{"formula": "RhSn2", "sg": "Cmce", "case": "Sn 3d, reference: white tin, in space group 141", "xc": "DFT-r2SCAN", "binding energy below the Fermi energy [eV]": 484.92, "core-electron binding energy shift (ΔCEBE) [eV]": 0.02, "initial-state core-level shift [eV]": -0.13, "relaxation contribution to the binding energy shift [eV]": 0.15}
{"formula": "auricupride (Cu3Au)", "case": "Cu 2p, reference: copper, in space group 225", "xc": "DFT-r2SCAN", "binding energy below the Fermi energy [eV]": 932.61, "core-electron binding energy shift (ΔCEBE) [eV]": -0.09, "initial-state core-level shift [eV]": -0.22, "relaxation contribution to the binding energy shift [eV]": 0.13}
{"formula": "alpha-WSi2", "case": "W 4f7/2", "xc": "DFT-HSE06", "remark": "The crystal has few states at the Fermi level, so the lifted electron may raise that level in the supercell, and the energy with it. In r2SCAN such crystals' lines lay up to 0.8 eV above those with the electron taken out", "binding energy below the Fermi energy [eV]": 31.27}
{"formula": "Cu2HgSnSe2S2", "sg": "C2", "case": "Se 3d, reference: 2H-NbSe2, in space group 194", "xc": "DFT-r2SCAN", "binding energy below the Fermi energy [eV]": 54.11, "core-electron binding energy shift (ΔCEBE) [eV]": 1.01, "initial-state core-level shift [eV]": 0.89, "relaxation contribution to the binding energy shift [eV]": 0.12}
{"formula": "Sr4V3O10", "sg": "Immm", "case": "V 2p3/2", "xc": "r²SCAN+U", "binding energy below the Fermi energy [eV]": 515.36}
{"formula": "beta′-TaRu", "case": "Ru 3d, reference: ruthenium, in space group 194", "xc": "DFT-r2SCAN", "binding energy below the Fermi energy [eV]": 280.01, "core-electron binding energy shift (ΔCEBE) [eV]": 0.01, "initial-state core-level shift [eV]": -0.02, "relaxation contribution to the binding energy shift [eV]": 0.03}
{"formula": "P-Ti3AlC", "case": "Ti 2p, reference: titanium, in space group 194", "xc": "DFT-r2SCAN", "binding energy below the Fermi energy [eV]": 453.97, "core-electron binding energy shift (ΔCEBE) [eV]": 0.17, "initial-state core-level shift [eV]": 0.13, "relaxation contribution to the binding energy shift [eV]": 0.04}
{"formula": "SrCa2Rh", "sg": "Cmcm", "case": "Sr 3d5/2 core level", "xc": "DFT-HSE06", "binding energy below the Fermi energy [eV]": 132.26}